Calculated properties

We ran r2SCAN+rVV10 on MgSn2ZnO4 (space group P4mm) and found that its calculated smallest valence-to-conduction band gap at the same k-point is 1.775 eV.
We ran HSE06@PBE on BaCaHf2O6 (space group P4/mmm) and found that its calculated smallest valence-to-conduction band gap at the same k-point is 5.533 eV.